We ran r2SCAN+D3(BJ) on a nanosheet of monoclinic W2SSe3 (space group No. 12) (1 ML) and found that its CBM effective mass is 0.34 m_e.
When Mg2Pt3O8 (space group R-3m) is calculated with DFT (PBEsol), the C13 is 85.90 GPa, the C33 is 222.8 GPa, the C44 is 18.74 GPa, the Poisson's ratio (Hill) is 0.361, the longitudinal wave velocity of the polycrystalline aggregate is 4.888 km s⁻¹ and the polycrystalline shear wave velocity is 2.277 km s⁻¹.
We ran SCAN on the (110) surface of tetragonal GeSiO4 (space group No. 109) (4.3 Å slab) and found that its ionization energy is 9.11 eV.
We ran r2SCAN+D3(BJ) on a nanosheet of monoclinic HfSSe (space group No. 10) (N = 3 layers) and found that its calculated energy gap is 0.93 eV.